{"compound": "In2SbAs", "space_group": "P-4m2", "system": "+3% uniaxial strain along [001], other dimensions held", "method": "PBE", "ΔE vs. the undeformed cell [meV/atom]": 5.502, "uniaxial stress σ (positive in tension) [GPa]": 1.759}
{"compound": "Hf₂Zr₂NbN₅", "space_group": "I4/mmm", "system": "biaxial ε_∥ = +2%, (110) plane", "method": "PBE", "mean density of states in a window of roughly ±0.2 eV centred on E_F [states/eV per atom]": 0.321, "half-trace of the in-plane stress tensor (compression negative) [GPa]": 11.12}
{"compound": "Pb₂ZrHfO₆", "space_group": "P4mm", "system": "at a pressure of 7.5 GPa", "method": "LDA", "computed smallest valence-to-conduction band gap at the same k-point [eV]": 2.502}
{"compound": "ScInGa₂O₆", "space_group": "P3̄m1", "system": "biaxial ε_∥ = +1%, (0001) plane", "method": "HSE06", "computed smallest valence-to-conduction band gap at the same k-point [eV]": 3.912}
{"compound": "AlGaAsP", "space_group": "Pmm2", "system": "biaxial ε_∥ = -1.2%, (010) plane", "method": "r2SCAN", "direction-averaged hole mass m_h (harmonic mean) [m0]": 0.250, "ΔE vs. the undeformed cell [meV/atom]": 3.458, "half-trace of the in-plane stress tensor (compression negative) [GPa]": -2.175}
{"compound": "In₂Ga₂N₃As", "space_group": "Pm", "system": "[100] axis strained uniaxially by -1.5%", "method": "PBE", "average volume per atom [Å³/atom]": 16.4}
{"compound": "CuPt-ordered GaAlAs₂", "space_group": "R3m", "method": "PBE", "average volume per atom [Å³/atom]": 23.9}
{"compound": "Co₅Ni₂SiGe₃", "space_group": "P6̄m2", "method": "PET-OMat-S (machine-learned potential)", "E_f [eV per atom]": -0.20}
{"compound": "Pt₆GeSi₂", "space_group": "P6̄", "method": "LDA", "mean density of states in a window of roughly ±0.2 eV centred on E_F [states/eV per atom]": 0.211}
{"compound": "WMo₇", "space_group": "P2/m", "method": "PW91", "average volume per atom [Å³/atom]": 15.9}
{"compound": "AlSe", "space_group": "C2/m", "method": "SevenNet-0+D3(BJ) (machine-learned potential)", "average volume per atom [Å³/atom]": 25.0}
{"compound": "Ti4Nb3Al9", "space_group": "P4/mmm", "method": "revTPSS", "mean density of states in a window of roughly ±0.4 eV centred on E_F [states/eV per atom]": 0.620}
{"compound": "LaYSc2O6", "space_group": "I-42m", "system": "+1% biaxial strain in the (110) plane", "method": "MACE-MPA-0 (machine-learned potential)", "average volume per atom [Å³/atom]": 13.2}
{"compound": "GaAlN2", "space_group": "P3m1", "system": "+2% uniaxial strain along [0001], other dimensions held", "method": "TPSS", "computed VBM–CBM gap [eV]": 2.48}
{"compound": "Ruddlesden-Popper Sr₂MoO₄", "system": "[110] axis strained uniaxially by -1.2%", "method": "PBEsol", "mean density of states in a window of roughly ±0.2 eV centred on E_F [states/eV per atom]": 0.340, "ΔE vs. the undeformed cell [meV/atom]": 1.096, "uniaxial stress σ (positive in tension) [GPa]": -2.071}
{"compound": "SnGe", "space_group": "C2/m", "system": "+1.5% biaxial strain in the (010) plane", "method": "GFN1-xTB (tight binding)", "lowest zone-centre optic mode frequency (negative when imaginary) [1/cm]": 35.12}
{"compound": "ZrGe3O8", "space_group": "C222", "method": "HSE06", "computed smallest valence-to-conduction band gap at the same k-point [eV]": 4.054}
{"compound": "Na2TaAsO6", "space_group": "R-3", "method": "PBEsol", "remark": "doubtful: it includes the strain energy of another functional's geometry", "E_f [eV per atom]": -2.10}
{"compound": "NaCaAsO₄", "space_group": "Pnma", "system": "biaxial ε_∥ = +4.5%, (001) plane", "method": "PBE", "remark": "without LO-TO splitting", "maximum zone-center phonon frequency (no LO-TO splitting) [1/cm]": 813}
{"compound": "indium(III) phosphide", "measured": "band gap = 1.35 eV (cubic (-43m))", "method": "HSE06", "computed VBM–CBM gap [eV]": 1.29}
{"compound": "LaMnCo", "space_group": "Imma", "method": "PBE", "mean density of states in a window of roughly ±0.2 eV centred on E_F [states/eV per atom]": 0.892, "spin polarisation of the electronic states near the Fermi level [%]": -8.32, "largest atomic spin magnetic moment [Bohr magnetons]": 2.722}
{"compound": "TaNb₃N₄", "space_group": "Fmm2", "method": "PBEsol", "mean density of states in a window of roughly ±0.4 eV centred on E_F [states/eV per atom]": 0.111}
{"compound": "Cd₂BiTaO₆", "space_group": "R3̄", "method": "MACE-MPA-0 (machine-learned potential)", "average volume per atom [Å³/atom]": 14.2}
{"compound": "Fe₅Pt₂Ni₃", "space_group": "P2/m", "system": "at a pressure of 8 GPa", "method": "PBEsol", "mean density of states in a window of roughly ±0.2 eV centred on E_F [states/eV per atom]": 0.654, "spin polarisation of the electronic states near the Fermi level [%]": -30.95, "largest atomic spin magnetic moment [Bohr magnetons]": 2.609}
{"compound": "KAg₂Cl₃", "space_group": "Immm", "method": "PBE0", "computed smallest valence-to-conduction band gap at the same k-point [eV]": 3.877}
{"compound": "HfSnGe2O8", "space_group": "I-4", "system": "-0.8% uniaxial strain along [001]", "method": "PBEsol", "ΔE vs. the undeformed cell [meV/atom]": 0.549, "uniaxial stress σ (positive in tension) [GPa]": -1.857}
{"compound": "MnFe₂CoNi₈", "space_group": "P4/mmm", "method": "MEAM (force field)", "average volume per atom [Å³/atom]": 11.2}
{"compound": "GaAlAsSb", "space_group": "R3m", "method": "PBE", "remark": "doubtful: the gap is so narrow that the bands may be inverted", "direction-averaged hole mass m_h (harmonic mean) [m0]": 0.084}
{"compound": "MgCuPCl", "space_group": "Pmm2", "system": "[100] axis strained uniaxially by +1.5%", "method": "SevenNet-0 (machine-learned potential)", "average volume per atom [Å³/atom]": 21.3}
{"compound": "ferrous selenide", "space_group": "Fm3̄m", "measured": "FeSe (P4/nmm): formation enthalpy = -75.3 kJ/mol, or -0.39 eV/atom (298 K)", "method": "r2SCAN+rVV10", "remark": "not the ground state; doubtful: it includes the strain energy of another functional's geometry", "E_f [eV per atom]": -0.02}
{"compound": "GdFe₂Ge₂", "space_group": "I4/mmm", "method": "PBE", "average volume per atom [Å³/atom]": 16.3}
{"compound": "Al₂AsSb", "space_group": "R3m", "system": "[11̄00], [0001] shear strain component = +4.5%", "method": "PBE", "remark": "without LO-TO splitting", "maximum zone-center phonon frequency (no LO-TO splitting) [1/cm]": 346}